Q: What does r2SCAN+rVV10//rev-vdW-DF2 give for the step Mo(OH)* + H* ⟶ H<sub>2</sub>O* + Mo* on the Mo(110) slab (remark: this method puts whole depositions too far uphill)?
A: The ΔE<sub>rxn</sub> (species adsorbed separately) is 1.14 eV.

Task: estimate the r2SCAN+rVV10//rev-vdW-DF2 result for the elementary step RuCl4* + Si* → RuCl3* + SiCl* on Ru(0001) (remark: this method puts whole depositions too far uphill).
Answer: ΔE<sub>rxn</sub> (species adsorbed separately) 0.46 eV